DFT results

DFT-r2SCAN run on orthorhombic Hf3RhO (Cmcm), (010) face finished: work function = 3.74 eV
DFT-r2SCAN run on tetragonal BeHgGe2As4 (I-4) finished: lattice thermal conductivity in its best direction at 300 K by the Boltzmann equation in r2SCAN = 6.92 W/(m K)
r²SCAN+rVV10 run on trigonal SrIr2P2 (P3221) finished: formation energy = -1.02 eV per atom
r²SCAN+rVV10 run on Cu2ZnSnTe2Se2 (C2) finished: free path beyond which half of the heat is carried at 300 K by the Boltzmann equation in r2SCAN = 129.1 nm, share of the heat-carrying phonons' scattering that is by four-phonon collisions at 300 K by the Boltzmann equation in r2SCAN = 14.6 %
r²SCAN, with independent particles run on hexagonal La2Ni3Ga (P63/mmc) finished: film's extinction coefficient k at 193 nm = 1.40, film's refractive index n at 193 nm = 1.26, thickness for an optical density of 3 at 193 nm = 79 nm
DFT-r2SCAN run on orthorhombic AgInSnS4 (Imma) finished: lattice thermal conductivity along a at 300 K by the Boltzmann equation in r2SCAN = 2.30 W/(m K), lattice thermal conductivity along b at 300 K by the Boltzmann equation in r2SCAN = 1.94 W/(m K), lattice thermal conductivity along c at 300 K by the Boltzmann equation in r2SCAN = 2.45 W/(m K), free path beyond which half of the heat is carried at 300 K by the Boltzmann equation in r2SCAN = 55.9 nm, mean lattice thermal conductivity with one isotope of each element at 300 K by the Boltzmann equation in r2SCAN = 2.24 W/(m K), share of the heat-carrying phonons' scattering that is by four-phonon collisions at 300 K by the Boltzmann equation in r2SCAN = 10.7 %
DFT-PBEsol run on SrZn2O3 (Cmc21) finished: density = 5.26 g/cm³, energy above competing phases = 18 meV/atom
optB86b-vdW run on trigonal Bi4GeTe7 (P-3m1) finished: formation energy = -0.20 eV per atom [expt.: formation enthalpy -191 kJ/mol]
DFT-r2SCAN run on monoclinic Mg2TeO5 (C2/c), (11-2) face finished: surface energy = 1.20 J/m²
phonons alone in PBEsol, with the spins held in order, at 300 K run on orthorhombic MnNi5 (Cmmm) finished: phonon-limited mean free path of electrons at 300 K = 22.2 nm, phonon-limited resistivity at 300 K = 6.20 μΩ cm
DFT-r2SCAN run on orthorhombic Mn4RuAl5 (Pmmm), (001) face finished: surface energy = 1.75 J/m²
HSE06 with spin-orbit coupling run on β-bismuth sesquioxide finished: inversion energy by HSE06 (negative if inverted) = 2.39 eV, band gap by HSE06 with spin-orbit coupling = 2.39 eV, topological band gap by HSE06 = 0.00 eV
DFT-r2SCAN run on tetragonal gallium orthovanadate (GaVO4) (I-4) finished: net magnetic moment = 0.00 μB per atom
DFT-r2SCAN run on tetragonal AgCuZnSnTe4 (I-4), temperature: 300 finished: lattice thermal conductivity in its best direction at 300 K by the Boltzmann equation in r2SCAN = 3.53 W/(m K), mean lattice thermal conductivity with one isotope of each element at 300 K by the Boltzmann equation in r2SCAN = 3.50 W/(m K), share of the heat-carrying phonons' scattering that is by four-phonon collisions at 300 K by the Boltzmann equation in r2SCAN = 19.7 %, free path beyond which half of the heat is carried at 300 K by the Boltzmann equation in r2SCAN = 130.0 nm, lattice thermal conductivity along a at 300 K by the Boltzmann equation in r2SCAN = 3.53 W/(m K), lattice thermal conductivity along b at 300 K by the Boltzmann equation in r2SCAN = 3.53 W/(m K)
DFT-r2SCAN run on tetragonal Pd5ZnS (P4/mmm) finished: spin polarisation of the current, negative for the minority spin = 0.00 %, lowest plasma frequency of any direction = 2.64 eV, highest plasma frequency of any direction = 3.27 eV, resistivity times mean free path = 26.2 10⁻¹⁶ Ω m², resistivity times mean free path, along the best axis = 23.7 10⁻¹⁶ Ω m², resistivity times mean free path, along the worst axis = 27.7 10⁻¹⁶ Ω m²
DFT-r2SCAN run on trigonal Sr4Ta2O9 (P-3c1) finished: formation energy = -3.23 eV per atom
HSE06+D3 run on InGaN2 (I-42d) finished: volume = 12.9 Å³ per atom
r²SCAN+D4 run on GeSe (Cmcm) finished: net magnetic moment = 0.00 μB per atom
DD-RSH-CAM with spin-orbit coupling run on CaNb2O6 (Pbcn) finished: calculated band gap = 6.58 eV
DFT-r2SCAN run on orthorhombic Sc2TiN3 (Immm) finished: density = 4.69 g/cm³, energy above competing phases = 12 meV/atom, cohesive energy = 6.60 eV/atom, states at Fermi level = 0.24 per eV per atom
phonons alone in r²SCAN, at 300 K run on hexagonal Y3Rh2Au3 (P-62m) finished: mean free path of electrons at 300 K = 6.92 nm
HSEsol run on cubic GaAl3Sb4 (P-43m) finished: formation energy = -0.25 eV per atom
DFT-HSE06 run on trigonal caesium tellurite (Cs2TeO3) (P321) finished: formation energy = -1.46 eV per atom
Boltzmann equation in PET-MAD, on a structure that the potential relaxed and DFT didn't, with W's mass set to 92.9 run on monoclinic zinc tungsten oxide (ZnWO4) (P2/c), temperature: 300, mass of: W, mass: 92.9 finished: mean lattice thermal conductivity at 300 K by the Boltzmann equation in a learned potential, with one element's mass changed = 3.78 W/(m K), lattice thermal conductivity in its best direction at 300 K by the Boltzmann equation in a learned potential, with one element's mass changed = 5.70 W/(m K), lattice thermal conductivity in its worst direction at 300 K by the Boltzmann equation in a learned potential, with one element's mass changed = 2.19 W/(m K), ratio of the best direction's lattice thermal conductivity to the worst's at 300 K by the Boltzmann equation in a learned potential, with one element's mass changed = 2.61, mean lattice thermal conductivity with one isotope of each element at 300 K by the Boltzmann equation in a learned potential, with one element's mass changed = 3.80 W/(m K), mean width of the phonons, as a share of their frequency, at 300 K by the Boltzmann equation in a learned potential, with one element's mass changed = 3.33 %